Within PET-MAD-S 1.6+D3(BJ) (machine-learned potential), demicheleite-(Cl) (BiSCl) (Pnma) (+3% uniaxial strain along [010]) is found to have an E(ε) − E(0) of 3.801 meV atom⁻¹ and a uniaxial tensile stress (negative in compression) of 1.598 GPa. Within PBE, Ti2TaNb3N6 (Cm, monoclinic) (biaxially strained by +2.4% in the (100) plane) is found to have an E(ε) − E(0) of 23.31 meV atom⁻¹ and a mean in-plane stress (negative in compression) of 13.07 GPa. HfCrN (Cmmm, orthorhombic) (applied [100]–[001] shear of +3.38%) was studied in PET-OMat-S (machine-learned potential), where its E(ε) − E(0) equals 3.981 meV atom⁻¹ and its τ equals 3.034 GPa. RbF (Fm-3m, cubic) (+1% [110] uniaxial strain) was studied in PET-MAD-S 1.6 (machine-learned potential), where its E(ε) − E(0) equals 0.124 meV atom⁻¹ and its uniaxial tensile stress (negative in compression) equals 0.212 GPa. PtNiSi (F-43m, cubic) (biaxially strained by +1.5% in the (110) plane) was studied in SevenNet-0 (machine-learned potential), where its E(ε) − E(0) equals 2.523 meV atom⁻¹ and its mean in-plane stress (negative in compression) equals 1.782 GPa. thiospinel CuTi2S4 (Fd-3m, cubic) (biaxially strained by +1% in the (001) plane) was studied in PBE, where its E(ε) − E(0) equals 1.364 meV atom⁻¹ and its mean in-plane stress (negative in compression) equals 1.260 GPa. Within MACE-MPA-0 (machine-learned potential), a two-dimensional crystal of TaMoS4 (biaxial in-plane strain ε = +1.5%) is found to have an E(ε) − E(0) of 6.154 meV atom⁻¹ and an average in-plane stress σ_2D (+ tensile, − compressive) of 2.020 N/m. WGeSi (I4mm, tetragonal) (biaxially strained by +2% in the (001) plane, cell otherwise fixed) was studied in PET-OMat-S (machine-learned potential), where its E(ε) − E(0) equals 16.00 meV atom⁻¹ and its mean in-plane stress (negative in compression) equals 8.312 GPa. Within GFN1-xTB (tight binding), AlGaPAs (Pmc2_1, orthorhombic) (applied [001]–[010] shear of +3.6%) is found to have an E(ε) − E(0) of 2.441 meV atom⁻¹ and a τ of 0.979 GPa. Within GFN1-xTB (tight binding), Pb4SnSe5 (I4/mmm, tetragonal) (biaxially strained by +1.6% in the (001) plane, cell otherwise fixed) is found to have an E(ε) − E(0) of 11.37 meV atom⁻¹ and a mean in-plane stress (negative in compression) of 4.328 GPa. ReMn5Pt2 (P4/mmm) (-1.5% biaxial strain in the (001) plane) was studied in SevenNet-l3i5 (machine-learned potential) (remark: doubtful: it relaxed to a cell whose proportions differ from the given one's by over 8%), where its E(ε) − E(0) equals 0.892 meV atom⁻¹ and its mean in-plane stress (negative in compression) equals -0.805 GPa. Within PBE+D3(BJ), Bi5SbSe6 (P3m1, trigonal) (applied [1-100]–[0001] shear of +2.25%) is found to have an E(ε) − E(0) of 1.498 meV atom⁻¹ and a τ of 0.768 GPa. Within PBE, HfZrSiGeO8 (I-4m2, tetragonal) (biaxially strained by +3.6% in the (001) plane, cell otherwise fixed) is found to have an E(ε) − E(0) of 33.65 meV atom⁻¹ and a mean in-plane stress (negative in compression) of 11.78 GPa. Within PET-OMat-S (machine-learned potential), bronze-phase TiO2 (biaxially strained by -0.8% in the (001) plane) is found to have an E(ε) − E(0) of 1.665 meV atom⁻¹ and a mean in-plane stress (negative in compression) of -2.752 GPa. Within SevenNet-l3i5 (machine-learned potential), ordered Hf0.5Zr0.5O2 (Cmmm, orthorhombic) (biaxially strained by -1% in the (001) plane) is found to have an E(ε) − E(0) of 2.665 meV atom⁻¹ and a mean in-plane stress (negative in compression) of -3.304 GPa. Within PET-OMAD-S (machine-learned potential), Cu3As (I-43d, cubic) (-1.5% [001] uniaxial strain) is found to have an E(ε) − E(0) of 0.936 meV atom⁻¹ and a uniaxial tensile stress (negative in compression) of -1.473 GPa. Within CHGNet 0.3.0 (machine-learned potential), Ti3VO8 (Immm) (+1% uniaxial strain along [010]) is found to have an E(ε) − E(0) of 0.912 meV atom⁻¹ and a uniaxial tensile stress (negative in compression) of 2.703 GPa. CoCuAl2 (P4/mmm, tetragonal) (-1.5% [100] uniaxial strain) was studied in SevenNet-0 (machine-learned potential), where its E(ε) − E(0) equals 0.705 meV atom⁻¹ and its uniaxial tensile stress (negative in compression) equals -1.222 GPa. GaAl2PAs2 (P3m1, trigonal) (biaxially strained by -2.4% in the (0001) plane) was studied in PBEsol, where its E(ε) − E(0) equals 14.03 meV atom⁻¹ and its mean in-plane stress (negative in compression) equals -4.395 GPa. Within LDA, Mg2Zn3O5 (Cm) (+1% uniaxial strain along [100]) is found to have an E(ε) − E(0) of 0.531 meV atom⁻¹ and a uniaxial tensile stress (negative in compression) of 1.649 GPa. tetragonal rutile SnO2 (biaxially strained by +3% in the (001) plane) was studied in PBE, where its E(ε) − E(0) equals 16.42 meV atom⁻¹ and its mean in-plane stress (negative in compression) equals 6.773 GPa. Within PET-OMAD-S (machine-learned potential), ordered Ta0.25Nb0.75P (C2, monoclinic) (biaxially strained by +3% in the (010) plane, cell otherwise fixed) is found to have an E(ε) − E(0) of 37.03 meV atom⁻¹ and a mean in-plane stress (negative in compression) of 12.06 GPa. CdZnSSe (P3m1, trigonal) (-0.8% [0001] uniaxial strain) was studied in PBEsol, where its E(ε) − E(0) equals 0.509 meV atom⁻¹ and its uniaxial tensile stress (negative in compression) equals -0.743 GPa. Within PBEsol, LuScO3 (R3m, rhombohedral) (-1.5% [0001] uniaxial strain) is found to have an E(ε) − E(0) of 1.605 meV atom⁻¹ and a uniaxial tensile stress (negative in compression) of -2.508 GPa.